First-principles data

ordered Hf<sub>0.5</sub>Zr<sub>0.5</sub>SeTe, 2D form, biaxial in-plane strain ε = +1.2% by DFT-PBE => mean distance to the nearest neighbour 2.761 Å, height between the outermost atoms 3.324 Å, shortest distance from Se to its first shell of neighbours 2.670 Å, longest distance from Se to its first shell of neighbours 2.705 Å
Ba<sub>3</sub>Sc<sub>2</sub>O<sub>6</sub> (space group I4/mmm, tetragonal), with the lattice vectors of Ba<sub>3</sub>In<sub>2</sub>O<sub>6</sub> by DFT-PBEsol => mean distance to the nearest neighbour 2.226 Å, mean distance from the Sc site to its 5 nearest neighbours 2.091 Å
ZrReB4 (space group P-6m2), on the lattice of NbReB4 by DFT (LDA) => mean distance to the nearest neighbour 1.910 Å, mean distance from the Zr site to its 10 nearest neighbours 2.423 Å
CuHFCl (space group R3m, rhombohedral), (0001) biaxial strain, ε<sub>∥</sub> = +2%, ε<sub>⊥</sub> = 0 by PBE+D3(BJ) => mean distance to the nearest neighbour 1.563 Å, shortest distance from H to its first shell of neighbours 0.954 Å, longest distance from H to its first shell of neighbours 0.954 Å
HfZr3N4 (space group P4/mmm), +2.4% biaxial strain in the (001) plane, other dimensions held by DFT-PBE => mean distance to the nearest neighbour 2.276 Å, shortest distance from Hf to its first shell of neighbours 2.254 Å, longest distance from Hf to its first shell of neighbours 2.347 Å
InAl<sub>2</sub>As<sub>2</sub>Bi (space group P3m1, trigonal), with the lattice vectors of InAl<sub>2</sub>As<sub>2</sub>Sb by DFT-r2SCAN => mean distance to the nearest neighbour 2.541 Å, mean distance from the Bi site to its 4 nearest neighbours 2.745 Å
VSe<sub>2</sub> (space group R3m, rhombohedral), with the lattice vectors of NbSe<sub>2</sub> by PBE+D3(BJ) => mean distance to the nearest neighbour 2.520 Å, mean distance from the V site to its 6 nearest neighbours 2.521 Å
ZrSiC<sub>2</sub> (space group R3m, rhombohedral), (0001) biaxial strain, ε<sub>∥</sub> = +4.5%, ε<sub>⊥</sub> = 0 by DFT-PBE => mean distance to the nearest neighbour 2.028 Å, shortest distance from C to its first shell of neighbours 1.923 Å, longest distance from C to its first shell of neighbours 2.273 Å
AlIn<sub>2</sub>Ga<sub>3</sub>As<sub>6</sub> (space group P31m, trigonal), [11-20]–[0001] shear strain: +4.5% by DFT-PBEsol => mean distance to the nearest neighbour 2.474 Å, shortest distance from Ga to its first shell of neighbours 2.459 Å, longest distance from Ga to its first shell of neighbours 2.501 Å
ordered Ba<sub>0.5</sub>Ca<sub>0.5</sub>TiO<sub>3</sub> (space group P4/mmm, tetragonal), (001) biaxial strain, ε<sub>∥</sub> = +3%, ε<sub>⊥</sub> = 0 by DFT-PBEsol => mean distance to the nearest neighbour 2.136 Å, shortest distance from Ba to its first shell of neighbours 2.853 Å, longest distance from Ba to its first shell of neighbours 2.884 Å
ordered TaWSe<sub>1.5</sub>S<sub>0.5</sub>Te<sub>2</sub>, 2D form by DFT-PBE => mean distance to the nearest neighbour 2.577 Å, height between the outermost atoms 3.904 Å, lattice constant a 6.970 Å, lattice constant b 12.04 Å, mean distance from the W site to its 6 nearest neighbours 2.650 Å
Bi<sub>4</sub>Sb<sub>2</sub>Te<sub>9</sub>, 2D form, biaxial in-plane strain ε = -1% by DFT-PBEsol => mean distance to the nearest neighbour 3.030 Å, height between the outermost atoms 7.585 Å, shortest distance from Te to its first shell of neighbours 2.955 Å, longest distance from Te to its first shell of neighbours 3.228 Å
ordered WTe<sub>0.75</sub>S<sub>1.25</sub>, 2D form, biaxial in-plane strain ε = +1.5% by DFT-PBEsol => mean distance to the nearest neighbour 2.495 Å, height between the outermost atoms 3.457 Å, shortest distance from W to its first shell of neighbours 2.374 Å, longest distance from W to its first shell of neighbours 2.831 Å
GeS, 2D form by DFT-PBEsol => mean distance to the nearest neighbour 2.375 Å, height between the outermost atoms 2.414 Å, lattice constant a 3.743 Å, mean distance from the S site to its 3 nearest neighbours 2.464 Å
RuPt (space group P4/mmm, tetragonal), (001) biaxial strain, ε<sub>∥</sub> = +1.6%, ε<sub>⊥</sub> = 0 by DFT-r2SCAN => mean distance to the nearest neighbour 2.758 Å, shortest distance from Pt to its first shell of neighbours 2.758 Å, longest distance from Pt to its first shell of neighbours 2.760 Å
ordered W<sub>0.5</sub>Mo<sub>0.5</sub>STe, 2D form, biaxial in-plane strain ε = +2% by DFT-r2SCAN => mean distance to the nearest neighbour 2.517 Å, height between the outermost atoms 3.602 Å, shortest distance from Mo to its first shell of neighbours 2.451 Å, longest distance from Mo to its first shell of neighbours 2.746 Å
CaMn<sub>2</sub>P<sub>2</sub> (space group P-3m1, trigonal), with the lattice vectors of SrMn<sub>2</sub>P<sub>2</sub> by DFT-PBEsol => mean distance to the nearest neighbour 2.414 Å, mean distance from the Ca site to its 6 nearest neighbours 2.986 Å
InAlPSb (space group Pmm2), -3% uniaxial strain along [001], other dimensions held by DFT-PBEsol => mean distance to the nearest neighbour 2.497 Å, shortest distance from P to its first shell of neighbours 2.412 Å, longest distance from P to its first shell of neighbours 2.555 Å
ZrWSn<sub>2</sub>S<sub>8</sub> (space group C2/m, monoclinic), [010]–[001] shear strain: +3.38% by DFT-r2SCAN => mean distance to the nearest neighbour 2.482 Å, shortest distance from Sn to its first shell of neighbours 2.578 Å, longest distance from Sn to its first shell of neighbours 2.637 Å
Pd<sub>12</sub>Sn<sub>3</sub>Sb (space group Pmm2, orthorhombic), with the lattice vectors of Cu<sub>12</sub>Sn<sub>3</sub>Sb by DFT-r2SCAN => mean distance to the nearest neighbour 2.644 Å, mean distance from the Pd site to its 12 nearest neighbours 2.719 Å
ordered GaP<sub>0.5</sub>As<sub>0.5</sub> (space group P3m1, trigonal), with the lattice vectors of In<sub>2</sub>PAs by DFT-PBE => mean distance to the nearest neighbour 2.600 Å, mean distance from the Ga site to its 4 nearest neighbours 2.629 Å
Fe<sub>2</sub>PCl, 2D form, +1% uniaxial strain along the shortest lattice vector by DFT-PBEsol (remark: doubtful: the cells may differ in a second way, such as a distortion that only some of them made, so their differences needn't come from the stated change) => mean distance to the nearest neighbour 2.296 Å, height between the outermost atoms 3.196 Å, shortest distance from Fe to its first shell of neighbours 2.267 Å, longest distance from Fe to its first shell of neighbours 2.392 Å, transverse strain in the plane -2.933 %
La<sub>3</sub>Ti<sub>2</sub>AlO<sub>9</sub> (space group P-3m1, trigonal), [0001]–[11-20] shear strain: +1.5% by DFT-PBE => mean distance to the nearest neighbour 2.080 Å, shortest distance from Al to its first shell of neighbours 1.885 Å, longest distance from Al to its first shell of neighbours 1.912 Å
HfZr<sub>2</sub>CN<sub>2</sub> (space group P3m1, trigonal), (11-20) biaxial strain, ε<sub>∥</sub> = -3%, ε<sub>⊥</sub> = 0 by DFT-PBE => mean distance to the nearest neighbour 2.229 Å, shortest distance from Hf to its first shell of neighbours 2.223 Å, longest distance from Hf to its first shell of neighbours 2.286 Å